Calculations on ZrTa3Si2C6 (P3m1) with hybrid DFT (HSE06) yield a DOS near E_F (about ±0.4 eV) of 0.191 states/eV per atom.